{"compound": "Ge–Si oxidation reaction between HO₂⁻ and the Ge(SiH₃)(OH)₂–SiH₃ molecular cluster model of SiGe in aqueous solution", "system": "stepwise oxidative pathway, 1 M etchant, 4 added explicit waters", "method": "ωB97M-V/SMD//B3LYP-D4", "remark": "this method missed its lab check", "electronic energy of the reactant complex relative to the separated reactants [kJ/mol]": -52.7, "electronic energy of the first transition state relative to the separated reactants (Si-O forms) [kJ/mol]": -38.8, "electronic energy of the intermediate relative to the separated reactants (with the bond whole) [kJ/mol]": -58.2, "electronic energy of the second transition state relative to the separated reactants (Ge-O forms, Ge-Si breaks, O-O breaks and H transfer) [kJ/mol]": -36.5, "electronic energy of the product complex relative to the separated reactants [kJ/mol]": -527.5}
{"compound": "the aqueous cleavage of the Si-O bond of Si(OH)3-OPO(OH)2 (a cluster model of phosphosilicate glass) by HF with H3O⁺", "system": "3 further explicit waters, etchant at 1 mol/L, its parts already together, associative path", "method": "ωB97M-V/SMD//B3LYP-D4", "remark": "this method missed its lab check", "electronic energy of the reactant complex relative to the separated reactants [kJ/mol]": -69.4, "electronic energy of the first transition state relative to the separated reactants (Si-F forms and 2 H transfers) [kJ/mol]": -44.5, "electronic energy of the first intermediate relative to the separated reactants (adduct) [kJ/mol]": -85.9, "electronic energy of the second transition state relative to the separated reactants (H transfer) [kJ/mol]": -77.7, "electronic energy of the second intermediate relative to the separated reactants (adduct) [kJ/mol]": -102.0, "electronic energy of the third transition state relative to the separated reactants (Si-O breaks) [kJ/mol]": -85.4}
{"compound": "Si–O bond cleavage in Si(CH₃)₃-OSi(CH₃)₃ via acid hydrolysis with H₃O⁺ in water", "system": "direct mechanism with no adduct intermediate, 3 additional explicit waters, etchant concentration 1 mol/L", "method": "ωB97M-V/SMD//B3LYP-D4", "remark": "this method missed its lab check; probably too high, as the hydronium must stay beside the bond", "electronic energy of the reactant complex relative to the separated reactants [kJ/mol]": -38.9, "electronic energy of the product complex relative to the separated reactants [kJ/mol]": -21.4}
{"compound": "aqueous cleavage of the Si-O bond of Si(OH)-O at a corner of the cage Si4O6, whose other corners bear H (a cluster model of SiO2) by HF2⁻", "system": "1 M etchant, 3 more waters treated explicitly, associative channel", "method": "ωB97M-V/SMD//B3LYP-D4", "remark": "this method missed its lab check", "electronic energy of the reactant complex relative to the separated reactants [kJ/mol]": -50.0, "electronic energy of the first transition state relative to the separated reactants (Si-F forms) [kJ/mol]": -35.5, "electronic energy of the intermediate relative to the separated reactants (adduct) [kJ/mol]": -68.0, "electronic energy of the second transition state relative to the separated reactants (Si-O breaks) [kJ/mol]": -46.6, "electronic energy of the product complex relative to the separated reactants [kJ/mol]": -123.5}
{"compound": "the aqueous cleavage of the Ge-F bond of [GeF4-F]⁻ by OH⁻", "system": "3 further explicit waters, etchant at 1 mol/L, associative path", "method": "ωB97M-V/SMD//B3LYP-D4", "remark": "this method missed its lab check; continuum solvation is poor at so high a charge", "electronic energy of the reactant complex relative to the separated reactants [kJ/mol]": -23.2, "electronic energy of the first transition state relative to the separated reactants (Ge-O forms and H transfer) [kJ/mol]": -20.4, "electronic energy of the intermediate relative to the separated reactants (adduct) [kJ/mol]": -153.1, "electronic energy of the second transition state relative to the separated reactants (Ge-F breaks) [kJ/mol]": -87.5, "electronic energy of the product complex relative to the separated reactants [kJ/mol]": -124.5}
{"compound": "the aqueous cleavage of the Si-N bond of SiF3-NHSiH3 (a cluster model of silicon nitride) by F⁻", "system": "no further explicit waters, etchant at 1 mol/L, associative path", "method": "ωB97M-V/SMD//B3LYP-D4", "remark": "this method missed its lab check; with so few waters the separated reactants lie too high, so the etchant seems too reactive", "electronic energy of the reactant complex relative to the separated reactants [kJ/mol]": -40.8, "electronic energy of the first transition state relative to the separated reactants (Si-F forms) [kJ/mol]": -35.2, "electronic energy of the intermediate relative to the separated reactants (adduct) [kJ/mol]": -148.4, "electronic energy of the product complex relative to the separated reactants [kJ/mol]": 87.1}
{"compound": "aqueous cleavage of the Si-Si bond of SiH2(OH)-SiH2BH3⁻ (a cluster model of boron-doped silicon) by water", "system": "microsolvated by 3 additional waters, in pure water, direct adduct-free channel", "method": "ωB97M-V/SMD//B3LYP-D4", "remark": "this method missed its lab check", "electronic energy of the reactant complex relative to the separated reactants [kJ/mol]": -34.8, "electronic energy of the transition state relative to the separated reactants (Si-O forms, Si-Si breaks and 4 H transfers) [kJ/mol]": 117.5, "electronic energy of the product complex relative to the separated reactants [kJ/mol]": -137.9}
{"compound": "the aqueous cleavage of the Si-N bond of Si(SiH3)(NH2)2-NHSiH3 (a cluster model of silicon-rich nitride) by F⁻", "system": "3 further explicit waters, etchant at 1 mol/L, associative path", "method": "ωB97M-V/SMD//B3LYP-D4", "remark": "this method missed its lab check", "electronic energy of the reactant complex relative to the separated reactants [kJ/mol]": -47.1, "electronic energy of the first transition state relative to the separated reactants (Si-F forms) [kJ/mol]": -22.0, "electronic energy of the first intermediate relative to the separated reactants (adduct) [kJ/mol]": -48.1, "electronic energy of the second transition state relative to the separated reactants (H transfer) [kJ/mol]": -3.7, "electronic energy of the second intermediate relative to the separated reactants (adduct) [kJ/mol]": -11.3, "electronic energy of the product complex relative to the separated reactants [kJ/mol]": -75.5}
{"compound": "aqueous cleavage of the Si-O bond of Si(OH)-O at a corner of the cube Si8O12, whose other corners bear H (a cluster model of SiO2) by F⁻", "system": "1 M etchant, 3 more waters treated explicitly, associative channel", "method": "ωB97M-V/SMD//B3LYP-D4", "remark": "this method missed its lab check", "electronic energy of the reactant complex relative to the separated reactants [kJ/mol]": -93.5, "electronic energy of the first transition state relative to the separated reactants (Si-F forms) [kJ/mol]": 40.5, "electronic energy of the intermediate relative to the separated reactants (adduct) [kJ/mol]": -83.5, "electronic energy of the second transition state relative to the separated reactants (Si-O breaks) [kJ/mol]": -17.5, "electronic energy of the product complex relative to the separated reactants [kJ/mol]": -45.2}
{"compound": "aqueous cleavage of the Ge-O bond of GeH3-OH by H2O2 (keeping its O-O bond)", "system": "1 M etchant, 3 more waters treated explicitly, associative channel", "method": "ωB97M-V/SMD//B3LYP-D4", "remark": "this method missed its lab check", "electronic energy of the reactant complex relative to the separated reactants [kJ/mol]": -29.0, "electronic energy of the first transition state relative to the separated reactants (Ge-O forms and 4 H transfers) [kJ/mol]": 46.8, "electronic energy of the intermediate relative to the separated reactants (adduct) [kJ/mol]": -15.8, "electronic energy of the product complex relative to the separated reactants [kJ/mol]": -27.9}
{"compound": "oxidation of the Si-Si linkage in Si(SiH₃)(OH)₂-SiH₃ (a molecular model of silicon) in aqueous media with H₂SO₅ as the oxidant", "system": "3 extra waters included explicitly, relative to the preassociated etchant at 1 M, single-step oxidation path", "method": "ωB97M-V/SMD//B3LYP-D4", "remark": "this method missed its lab check", "electronic energy of the reactant complex relative to the separated reactants [kJ/mol]": -41.9, "electronic energy of the transition state relative to the separated reactants (2 Si-O bonds form, Si-Si breaks, O-O breaks and H transfer) [kJ/mol]": 67.8, "electronic energy of the product complex relative to the separated reactants [kJ/mol]": -604.8}
{"compound": "aqueous Si(OH)₃-OSiH₃ + OH⁻ reaction (Si–O cleavage, SiO₂ cluster model)", "system": "1 further explicit water, etchant at 1 mol/L, associative path", "method": "ωB97M-V/SMD//B3LYP-D4", "remark": "this method missed its lab check; with so few waters the separated reactants lie too high, so the etchant seems too reactive", "electronic energy of the reactant complex relative to the separated reactants [kJ/mol]": -90.3, "electronic energy of the first transition state relative to the separated reactants (Si-O forms and H transfer) [kJ/mol]": -44.1, "electronic energy of the intermediate relative to the separated reactants (adduct) [kJ/mol]": -87.2, "electronic energy of the second transition state relative to the separated reactants (Si-O breaks) [kJ/mol]": -63.3, "electronic energy of the product complex relative to the separated reactants [kJ/mol]": -87.3}
{"compound": "attack of aqueous F⁻, accompanied by NH₄⁺, on SiO₂ (modeled by the Si(OH)₂F-OSi(OH)₃ cluster) with rupture of the Si–O bond", "system": "3 extra explicit H2O, [preassociated etchant] = 1 M, associative mechanism", "method": "ωB97M-V/SMD//B3LYP-D4", "remark": "this method missed its lab check", "electronic energy of the reactant complex relative to the separated reactants [kJ/mol]": -88.6, "electronic energy of the first transition state relative to the separated reactants (Si-F forms) [kJ/mol]": -68.3, "electronic energy of the intermediate relative to the separated reactants (adduct) [kJ/mol]": -96.2, "electronic energy of the second transition state relative to the separated reactants (Si-O breaks) [kJ/mol]": -27.9, "electronic energy of the product complex relative to the separated reactants [kJ/mol]": -57.7}
{"compound": "the aqueous cleavage of the Si-N bond of Si(NHSiH3)2(OH)-NHSiH3 (a cluster model of silicon nitride) by HF with H3O⁺", "system": "3 further explicit waters, etchant at 1 mol/L, its parts already together, associative path", "method": "ωB97M-V/SMD//B3LYP-D4", "remark": "this method missed its lab check", "electronic energy of the reactant complex relative to the separated reactants [kJ/mol]": -58.3, "electronic energy of the first transition state relative to the separated reactants (Si-F forms and 2 H transfers) [kJ/mol]": -44.4, "electronic energy of the first intermediate relative to the separated reactants (adduct) [kJ/mol]": -102.2, "electronic energy of the second transition state relative to the separated reactants (H transfer) [kJ/mol]": -93.1, "electronic energy of the second intermediate relative to the separated reactants (adduct) [kJ/mol]": -114.9, "electronic energy of the third transition state relative to the separated reactants (Si-N breaks) [kJ/mol]": -90.4}
{"compound": "Ge–Sn bond cleavage in GeF₃-SnH₃ (a cluster model of GeSn) by F⁻ in aqueous solution", "system": "1 M etchant, 3 more waters treated explicitly, associative channel", "method": "ωB97M-V/SMD//B3LYP-D4", "remark": "this method missed its lab check", "electronic energy of the reactant complex relative to the separated reactants [kJ/mol]": -26.3, "electronic energy of the first intermediate relative to the separated reactants (adduct) [kJ/mol]": -74.8, "electronic energy of the second transition state relative to the separated reactants (Ge-O forms) [kJ/mol]": -58.6, "electronic energy of the second intermediate relative to the separated reactants (adduct) [kJ/mol]": -65.4, "electronic energy of the third transition state relative to the separated reactants (Ge-Sn breaks) [kJ/mol]": 38.7, "electronic energy of the third intermediate relative to the separated reactants (with the bond broken and a new group on the center) [kJ/mol]": 37.4}
{"compound": "water-induced Sn–O bond scission in aqueous Sn(OH)₃-OSn(OH)₃ (a molecular model of SnO₂)", "system": "4 extra explicit H2O, pure water, hydrolysis reaction", "method": "ωB97M-V/SMD//B3LYP-D4", "remark": "this method missed its lab check; includes the metal's uptake of water; the metal may hold too few waters; forms with a further bridge, which can be much lower, were left out", "electronic energy of the reactant complex relative to the separated reactants [kJ/mol]": -162.4, "electronic energy of the transition state relative to the separated reactants (Sn-O breaks) [kJ/mol]": -119.7, "electronic energy of the product complex relative to the separated reactants [kJ/mol]": -128.2}